{"compound": "HfSiC2", "space_group": "#186", "system": "P = 10 GPa", "method": "WC", "calculated bandgap [eV]": 0.91}
{"compound": "TiVGe", "space_group": "#25", "method": "GGA-PBEsol", "calculated bandgap [eV]": 0.00}